Simulation summary

Formula	System	Theory	Remark	Result
bare Cu(111)	tetrakis(ethylmethylamido)hafnium adsorbed on a full inhibitor layer of 3-hexyne (bound by hexyne → C6H9* + ½ H2; 2.7 per nm²), 1.48 nm² cell	transition-state theory on optB88-vdW//r2SCAN+rVV10	not checked against measurements; with estimated vibrations	150 °C rate constant for desorption as the intact molecule, as log10(k/s⁻¹) 9.5; 250 °C rate constant for desorption as the intact molecule, as log10(k/s⁻¹) 11.6; 350 °C rate constant for desorption as the intact molecule, as log10(k/s⁻¹) 13.0
the aqueous cleavage of the Si-O bond of Si(OH)3-OSiH3 (a cluster model of SiO2) by F⁻	6 further explicit waters, etchant at 1 mol/L, associative path	ωB97M-V/C-PCM//B3LYP-D4	this method missed its lab check	Gibbs energy change ΔG for forming the prereaction complex from the separated reactants at 25 °C -3.3 kJ mol⁻¹; ΔG of TS1 for Si-F bond formation at 25 °C with respect to the separate reactants 29.2 kJ mol⁻¹; Gibbs free energy change for forming the intermediate adduct from the separated reactants at 25 °C 8.7 kJ mol⁻¹; free energy of the second transition state (Si–O bond breaking) relative to the isolated reactants at 25 °C 54.8 kJ mol⁻¹; relative free energy of the product complex (PC) at 25 °C, with the sum of the isolated reactants set to zero 18.9 kJ mol⁻¹